Simulation summary

Within r2SCAN, the recoil ejection of HfF from the surface of a-HfO<sub>2</sub> with OH at 6.7 per nm², then fluorine-substituted (F for OH, 5.0 per nm²) (kick along the outward normal to the group HfF as a whole with ligands that it shared with its neighbours, which has 5 Hf-O and 1 F-Hf bonds to the surface and whose Hf lies 4.36 Å below the highest atom, 1.19 nm² cell at 0 K) (remark: a learned potential made the glass) is found to have a mean length of its Hf-O bonds to the surface before the kick of 2.11 Å, a d(F–Hf) for the bond to the surface before the kick of 2.38 Å, a r(Hf–F) within the group, before the kick of 1.99 Å, a net Bader charge on the group before the kick of 1.91 e, a net Bader charge of the kicked hafnium atom prior to recoil of 2.64 e and a mean Bader charge on the bonded Hf neighbors before the kick of 2.67 e.